Simulation summary

With r²SCAN, we obtain for Tl5Zn2F13 [Cmmm] a mass density of 7.92 g/cm3, a decomposition energy (negative if stable) of 19 meV/atom and a cohesive energy per atom of 3.41 eV per atom.
With PBE, we obtain for Re4LaB4 [P42/n, tetragonal] a mass density of 12.84 g/cm3, a decomposition energy (negative if stable) of 39 meV/atom, a cohesive energy per atom of 7.05 eV per atom and a density of states at the Fermi energy of 0.53 per eV per atom.
With r²SCAN, we obtain for ThLiSi [I4/mmm, tetragonal] a mass density of 6.45 g/cm3, a cohesive energy per atom of 4.52 eV per atom and a density of states at the Fermi energy of 0.62 per eV per atom.
Calculations on calcite-type FeBO3 with r2SCAN+rVV10 yield a mass density of 4.29 g/cm3, a decomposition energy (negative if stable) of -3 meV/atom and a cohesive energy per atom of 6.12 eV per atom. As measured, it has a density of 4.28 g/cm³ (trigonal, 298 K, X-ray density).
With r2SCAN+U, we obtain for MoCaF6 [P-1, triclinic] a mass density of 2.99 g/cm3.
Calculations on Ag3K4O4 [I4/mmm, tetragonal] with r²SCAN yield a mass density of 3.70 g/cm3, a cohesive energy per atom of 2.91 eV per atom and a density of states at the Fermi energy of 0.181 per eV per atom.
Calculations on NpSi2 [I41/amd] with PBEsol yield a mass density of 9.22 g/cm3 and a density of states at the Fermi energy of 1.82 per eV per atom. Experimentally, it has a density of 9.027 g/cm³ (X-ray).
With r2SCAN+D3, we obtain for BiTeBr [P3m1, trigonal] a mass density of 6.55 g/cm3 and a decomposition energy (negative if stable) of -37 meV/atom. Measurements on it find a density of 6.65 g/cm³ (experimental density).
With PBE, we obtain for Li5Ge2 [R-3m, rhombohedral] a mass density of 2.85 g/cm3, a decomposition energy (negative if stable) of 0 meV/atom, a cohesive energy per atom of 2.58 eV per atom and a density of states at the Fermi energy of 0.15 per eV per atom.
Calculations on PtSrGe [P63/mmc, hexagonal] with PBE yield a mass density of 7.99 g/cm3, a decomposition energy (negative if stable) of 68 meV/atom, a cohesive energy per atom of 4.45 eV per atom and a density of states at the Fermi energy of 0.72 per eV per atom.
With r2SCAN+rVV10, we obtain for Bi2NpO6Cl [P-3] (no spin) a mass density of 7.00 g/cm3 and a cohesive energy per atom of 4.64 eV per atom.
Calculations on UCu2Si2 [I4/mmm] with r²SCAN yield a mass density of 8.80 g/cm3, a decomposition energy (negative if stable) of -72 meV/atom, a cohesive energy per atom of 4.95 eV per atom and a density of states at the Fermi energy of 0.44 per eV per atom.
With r²SCAN, we obtain for monoclinic MnCuO2 a mass density of 5.46 g/cm3, a decomposition energy (negative if stable) of -12 meV/atom and a cohesive energy per atom of 4.72 eV per atom. Measurements on it find a density of 5380 kg/m³ (crednerite).
Calculations on ULu2O6 [P42/mnm, tetragonal] with PBE yield a mass density of 8.72 g/cm3, a decomposition energy (negative if stable) of -19 meV/atom and a cohesive energy per atom of 7.08 eV per atom.
With PBE, we obtain for Ti2EuAs2 [I4/mmm, tetragonal] a mass density of 6.40 g/cm3, a decomposition energy (negative if stable) of 102 meV/atom, a cohesive energy per atom of 4.62 eV per atom and a density of states at the Fermi energy of 0.99 per eV per atom.
With PBE, we obtain for Be2Cr [P63/mmc, hexagonal] a mass density of 4.29 g/cm3, a decomposition energy (negative if stable) of -120 meV/atom and a cohesive energy per atom of 4.09 eV per atom. In the lab, it shows a density of 4.34 g/cm³ (X-ray density).
Calculations on LuTeF [Pnma] with r2SCAN+rVV10 yield a mass density of 7.66 g/cm3, a decomposition energy (negative if stable) of 26 meV/atom and a cohesive energy per atom of 5.47 eV per atom.
Calculations on InCu2Gd2H2 [P4/mbm, tetragonal] with r²SCAN yield a mass density of 8.35 g/cm3, a cohesive energy per atom of 3.73 eV per atom and a density of states at the Fermi energy of 0.305 per eV per atom.
With PBE, we obtain for Na5Mn6Sb4As2 [I4/mmm] a mass density of 4.69 g/cm3, a decomposition energy (negative if stable) of 31 meV/atom, a cohesive energy per atom of 2.91 eV per atom and a density of states at the Fermi energy of 0.15 per eV per atom.
Calculations on GaMnCu2 [Fm-3m, cubic] with r²SCAN yield a mass density of 8.09 g/cm3, a decomposition energy (negative if stable) of 22 meV/atom, a cohesive energy per atom of 3.60 eV per atom and a density of states at the Fermi energy of 0.31 per eV per atom.
Calculations on Hf2Ni2Sn [Ama2] with r²SCAN yield a mass density of 11.07 g/cm3, a cohesive energy per atom of 5.54 eV per atom and a density of states at the Fermi energy of 0.426 per eV per atom.
With r2SCAN+rVV10, we obtain for PdKBr3 [Pnma, orthorhombic] a mass density of 4.73 g/cm3, a decomposition energy (negative if stable) of 11 meV/atom, a cohesive energy per atom of 3.00 eV per atom and a density of states at the Fermi energy of 0.26 per eV per atom.
With r2SCAN+U, we obtain for Fe2TlO5 [P-1, triclinic] a mass density of 7.16 g/cm3 and a decomposition energy (negative if stable) of 116 meV/atom.
Calculations on Ti2CH [Fd-3m, cubic] with r²SCAN yield a mass density of 4.57 g/cm3, a cohesive energy per atom of 5.59 eV per atom and a density of states at the Fermi energy of 0.45 per eV per atom.